Simulation summary

| Formula | Space group | Theory | net magnetization [μ_B/atom] |
|---|---|---|---|
| NiZnAsBr | P-3m1 | r2SCAN+rVV10 | 0.00 |